DFT results

Sr$_5$Ir$_4$As$_4$Br$_2$F$_4$ in P4/nmm, tetragonal / r2SCAN+rVV10 / net magnetic moment: 0.0 μB/atom